| crystal | symmetry | method | result |
|---|---|---|---|
| Cs2O11Sb4 | C2/m | r2SCAN | Pugh ratio (K/G) 1.95; longitudinal speed of sound 5.17 km/s; shear sound velocity 2.85 km/s; mean sound speed 3.18 km/s; Debye temperature 374 K; κ_min 0.94 W/(m·K) |
| C5H5BrClN | Pca2_1 | HSE06 | calculated minimum direct energy gap 4.06 eV; calculated band gap including spin-orbit coupling 4.06 eV |